crystal	symmetry	case	functional	computed maximum gap around the Fermi energy [eV]	computed gap between the highest occupied and lowest unoccupied levels [eV]
BrCl2MnRb	I4/mcm, tetragonal	neutral V_Mn, 40-atom simulation cell	r2SCAN+rVV10	1.732	0.196